Relaxed structures from a DFT study of CdSe (F-43m); in shear on (111) along [1-10]

They can include metastable forms, forms that only their symmetry keeps from distorting, and reference structures, such as a clean host or a free molecule. Many lattices were held, and may come from another functional.

The crystal (1 Cd and 1 Se atoms), relaxed in r2SCAN with its shear strain held at 1.4% and its other strains free:
2
Lattice="-2.124 -1.2529 3.539 2.2099 -1.2529 3.539 0.0627 2.5012 3.539" pbc="T T T"
Se 0.04 -0.001 2.654
Cd 2.208 -1.253 3.539

The crystal (1 Cd and 1 Se atoms), relaxed in r2SCAN with its shear strain held at 3.5% and its other strains free:
2
Lattice="-2.0575 -1.2595 3.5388 2.273 -1.2595 3.5388 0.1561 2.4962 3.5388" pbc="T T T"
Se 0.099 -0.006 2.654
Cd 2.267 -1.26 3.539

The crystal (1 Cd and 1 Se atoms), relaxed in r2SCAN with its shear strain held at 7% and its other strains free:
2
Lattice="-1.9437 -1.2877 3.5374 2.3749 -1.2877 3.5374 0.312 2.4739 3.5374" pbc="T T T"
Se 0.198 -0.025 2.651
Cd 2.362 -1.288 3.54

The crystal (1 Cd and 1 Se atoms), relaxed in r2SCAN with its shear strain held at 10.5% and its other strains free:
2
Lattice="-1.8272 -1.333 3.5359 2.47 -1.333 3.5359 0.472 2.4397 3.5359" pbc="T T T"
Se 0.296 -0.055 2.646
Cd 2.452 -1.334 3.541

The crystal (1 Cd and 1 Se atoms), relaxed in r2SCAN with its shear strain held at 14% and its other strains free:
2
Lattice="-1.7108 -1.3937 3.5289 2.5639 -1.3937 3.5289 0.6334 2.3905 3.5289" pbc="T T T"
Se 0.394 -0.098 2.638
Cd 2.542 -1.395 3.537

The crystal (1 Cd and 1 Se atoms), relaxed in r2SCAN with its shear strain held at 17.5% and its other strains free:
2
Lattice="-1.5924 -1.4608 3.5192 2.6542 -1.4608 3.5192 0.7962 2.3369 3.5192" pbc="T T T"
Se 0.491 -0.144 2.627
Cd 2.627 -1.463 3.532

The crystal (1 Cd and 1 Se atoms), relaxed in r2SCAN with its shear strain held at 21% and its other strains free:
2
Lattice="-1.4719 -1.5387 3.5075 2.7417 -1.5387 3.5075 0.9598 2.2736 3.5075" pbc="T T T"
Se 0.588 -0.197 2.613
Cd 2.711 -1.542 3.525

The crystal (1 Cd and 1 Se atoms), relaxed in r2SCAN with its shear strain held at 24.5% and its other strains free:
2
Lattice="-1.35 -1.626 3.4909 2.8283 -1.626 3.4909 1.1229 2.202 3.4909" pbc="T T T"
Se 0.685 -0.258 2.594
Cd 2.793 -1.631 3.515

The crystal (1 Cd and 1 Se atoms), relaxed in r2SCAN with its shear strain held at 28% and its other strains free:
2
Lattice="-1.2258 -1.7052 3.471 2.9202 -1.7052 3.471 1.2784 2.1333 3.471" pbc="T T T"
Se 0.784 -0.313 2.572
Cd 2.88 -1.711 3.502

The crystal (1 Cd and 1 Se atoms), relaxed in r2SCAN with its shear strain held at 31.5% and its other strains free:
2
Lattice="-1.0942 -1.7798 3.453 3.0168 -1.7798 3.453 1.4218 2.0669 3.453" pbc="T T T"
Se 0.885 -0.366 2.547
Cd 2.968 -1.787 3.496

The crystal (1 Cd and 1 Se atoms), relaxed in r2SCAN with its shear strain held at 38.5% and its other strains free:
2
Lattice="-0.8025 -1.8963 3.4202 3.2313 -1.8963 3.4202 1.6589 1.9594 3.4202" pbc="T T T"
Se 1.1 -0.448 2.487
Cd 3.153 -1.907 3.499

The crystal (1 Cd and 1 Se atoms), relaxed in r2SCAN with its shear strain held at 35% and its other strains free:
2
Lattice="-0.9546 -1.8444 3.4359 3.119 -1.8444 3.4359 1.5516 2.0084 3.4359" pbc="T T T"
Se 0.99 -0.411 2.52
Cd 3.058 -1.854 3.493

The crystal (1 Cd and 1 Se atoms), relaxed in r2SCAN with its shear strain held at 36.75% and its other strains free:
2
Lattice="-0.8814 -1.8734 3.4276 3.1729 -1.8734 3.4276 1.6104 1.9806 3.4276" pbc="T T T"
Se 1.044 -0.432 2.504
Cd 3.105 -1.883 3.494

The crystal (1 Cd and 1 Se atoms), relaxed in PBEsol with its shear strain held at 1.4% and its other strains free:
2
Lattice="-2.1073 -1.2429 3.5115 2.193 -1.2429 3.5115 0.0618 2.482 3.5115" pbc="T T T"
Se 0.039 -0.001 2.634
Cd 2.19 -1.243 3.512

The crystal (1 Cd and 1 Se atoms), relaxed in PBEsol with its shear strain held at 3.5% and its other strains free:
2
Lattice="-2.0413 -1.2488 3.5112 2.2558 -1.2488 3.5112 0.1542 2.4776 3.5112" pbc="T T T"
Se 0.099 -0.005 2.633
Cd 2.249 -1.249 3.512

The crystal (1 Cd and 1 Se atoms), relaxed in PBEsol with its shear strain held at 7% and its other strains free:
2
Lattice="-1.929 -1.2739 3.5094 2.3574 -1.2739 3.5094 0.309 2.4578 3.5094" pbc="T T T"
Se 0.197 -0.022 2.63
Cd 2.345 -1.274 3.511

The crystal (1 Cd and 1 Se atoms), relaxed in PBEsol with its shear strain held at 10.5% and its other strains free:
2
Lattice="-1.8129 -1.3149 3.5075 2.4533 -1.3149 3.5075 0.4658 2.4273 3.5075" pbc="T T T"
Se 0.295 -0.049 2.626
Cd 2.435 -1.317 3.513

The crystal (1 Cd and 1 Se atoms), relaxed in PBEsol with its shear strain held at 14% and its other strains free:
2
Lattice="-1.6972 -1.369 3.5007 2.5476 -1.369 3.5007 0.6245 2.3839 3.5007" pbc="T T T"
Se 0.392 -0.086 2.618
Cd 2.524 -1.371 3.509

The crystal (1 Cd and 1 Se atoms), relaxed in PBEsol with its shear strain held at 17.5% and its other strains free:
2
Lattice="-1.5789 -1.4319 3.4918 2.6378 -1.4319 3.4918 0.7847 2.3343 3.4918" pbc="T T T"
Se 0.489 -0.129 2.607
Cd 2.61 -1.436 3.504

The crystal (1 Cd and 1 Se atoms), relaxed in PBEsol with its shear strain held at 21% and its other strains free:
2
Lattice="-1.4584 -1.5095 3.4805 2.7253 -1.5095 3.4805 0.9455 2.272 3.4805" pbc="T T T"
Se 0.585 -0.182 2.593
Cd 2.693 -1.515 3.498

The crystal (1 Cd and 1 Se atoms), relaxed in PBEsol with its shear strain held at 24.5% and its other strains free:
2
Lattice="-1.337 -1.5882 3.4641 2.8122 -1.5882 3.4641 1.1059 2.2076 3.4641" pbc="T T T"
Se 0.682 -0.235 2.575
Cd 2.775 -1.595 3.487

The crystal (1 Cd and 1 Se atoms), relaxed in PBEsol with its shear strain held at 28% and its other strains free:
2
Lattice="-1.2126 -1.6666 3.4453 2.9016 -1.6666 3.4453 1.2609 2.1409 3.4453" pbc="T T T"
Se 0.78 -0.29 2.553
Cd 2.859 -1.675 3.476

The crystal (1 Cd and 1 Se atoms), relaxed in PBEsol with its shear strain held at 35% and its other strains free:
2
Lattice="-0.9435 -1.8131 3.4064 3.0925 -1.8131 3.4064 1.5382 2.0145 3.4064" pbc="T T T"
Se 0.984 -0.39 2.498
Cd 3.031 -1.826 3.463

The crystal (1 Cd and 1 Se atoms), relaxed in PBEsol with its shear strain held at 38.5% and its other strains free:
2
Lattice="-0.7884 -1.8636 3.3904 3.202 -1.8636 3.3904 1.6424 1.9708 3.3904" pbc="T T T"
Se 1.095 -0.423 2.465
Cd 3.121 -1.88 3.468

The crystal (1 Cd and 1 Se atoms), relaxed in PBEsol with its shear strain held at 31.5% and its other strains free:
2
Lattice="-1.0817 -1.7448 3.4264 2.9932 -1.7448 3.4264 1.4069 2.0748 3.4264" pbc="T T T"
Se 0.88 -0.343 2.528
Cd 2.943 -1.756 3.468

The crystal (1 Cd and 1 Se atoms), relaxed in RPBE with its shear strain held at 1.4% and its other strains free:
2
Lattice="-2.177 -1.2841 3.628 2.2661 -1.2841 3.628 0.0633 2.5644 3.628" pbc="T T T"
Se 0.04 -0.001 2.721
Cd 2.264 -1.284 3.628

The crystal (1 Cd and 1 Se atoms), relaxed in RPBE with its shear strain held at 3.5% and its other strains free:
2
Lattice="-2.1092 -1.2858 3.6282 2.3328 -1.2858 3.6282 0.1573 2.5631 3.6282" pbc="T T T"
Se 0.101 -0.002 2.721
Cd 2.327 -1.286 3.628

The crystal (1 Cd and 1 Se atoms), relaxed in RPBE with its shear strain held at 7% and its other strains free:
2
Lattice="-1.9914 -1.3107 3.6275 2.4385 -1.3107 3.6275 0.3148 2.5434 3.6275" pbc="T T T"
Se 0.202 -0.019 2.719
Cd 2.427 -1.311 3.629

The crystal (1 Cd and 1 Se atoms), relaxed in RPBE with its shear strain held at 10.5% and its other strains free:
2
Lattice="-1.8717 -1.3513 3.625 2.5401 -1.3513 3.625 0.4745 2.5108 3.625" pbc="T T T"
Se 0.303 -0.046 2.714
Cd 2.523 -1.353 3.63

The crystal (1 Cd and 1 Se atoms), relaxed in RPBE with its shear strain held at 14% and its other strains free:
2
Lattice="-1.7504 -1.3943 3.6227 2.6413 -1.3943 3.6227 0.6329 2.4766 3.6227" pbc="T T T"
Se 0.403 -0.075 2.709
Cd 2.619 -1.397 3.63

The crystal (1 Cd and 1 Se atoms), relaxed in RPBE with its shear strain held at 17.5% and its other strains free:
2
Lattice="-1.6266 -1.4515 3.6168 2.7385 -1.4515 3.6168 0.7928 2.43 3.6168" pbc="T T T"
Se 0.503 -0.114 2.701
Cd 2.711 -1.456 3.628

The crystal (1 Cd and 1 Se atoms), relaxed in RPBE with its shear strain held at 21% and its other strains free:
2
Lattice="-1.5007 -1.5201 3.6096 2.8331 -1.5201 3.6096 0.9533 2.3735 3.6096" pbc="T T T"
Se 0.603 -0.161 2.691
Cd 2.802 -1.526 3.626

The crystal (1 Cd and 1 Se atoms), relaxed in RPBE with its shear strain held at 24.5% and its other strains free:
2
Lattice="-1.3728 -1.5936 3.5983 2.9274 -1.5936 3.5983 1.1121 2.3131 3.5983" pbc="T T T"
Se 0.703 -0.211 2.677
Cd 2.891 -1.601 3.62

The crystal (1 Cd and 1 Se atoms), relaxed in RPBE with its shear strain held at 28% and its other strains free:
2
Lattice="-1.2419 -1.6646 3.5849 3.0241 -1.6646 3.5849 1.2654 2.2525 3.5849" pbc="T T T"
Se 0.804 -0.259 2.66
Cd 2.982 -1.675 3.614

The crystal (1 Cd and 1 Se atoms), relaxed in RPBE with its shear strain held at 31.5% and its other strains free:
2
Lattice="-1.1051 -1.7371 3.5704 3.1228 -1.7371 3.5704 1.4108 2.1912 3.5704" pbc="T T T"
Se 0.907 -0.308 2.639
Cd 3.073 -1.75 3.609

The crystal (1 Cd and 1 Se atoms), relaxed in RPBE with its shear strain held at 35% and its other strains free:
2
Lattice="-0.9653 -1.8019 3.5547 3.2243 -1.8019 3.5547 1.5505 2.1346 3.5547" pbc="T T T"
Se 1.011 -0.351 2.616
Cd 3.165 -1.818 3.605

The crystal (1 Cd and 1 Se atoms), relaxed in RPBE with its shear strain held at 38.5% and its other strains free:
2
Lattice="-0.8157 -1.8543 3.54 3.3324 -1.8543 3.54 1.6737 2.0901 3.54" pbc="T T T"
Se 1.12 -0.385 2.59
Cd 3.26 -1.874 3.605

The crystal (1 Cd and 1 Se atoms), relaxed in RPBE with its shear strain held at 42% and its other strains free:
2
Lattice="-0.6515 -1.8942 3.5243 3.4476 -1.8942 3.5243 1.7753 2.0605 3.5243" pbc="T T T"
Se 1.235 -0.406 2.557
Cd 3.355 -1.921 3.61

The crystal (1 Cd and 1 Se atoms), relaxed in RPBE with its shear strain held at 40.25% and its other strains free:
2
Lattice="-0.7355 -1.8779 3.5325 3.3886 -1.8779 3.5325 1.7278 2.0718 3.5325" pbc="T T T"
Se 1.176 -0.398 2.575
Cd 3.307 -1.901 3.607

The crystal (1 Cd and 1 Se atoms), relaxed in RPBE with its shear strain held at 36.89% and its other strains free:
2
Lattice="-0.885 -1.8322 3.5477 3.2818 -1.8322 3.5477 1.6185 2.1088 3.5477" pbc="T T T"
Se 1.07 -0.37 2.603
Cd 3.216 -1.851 3.605
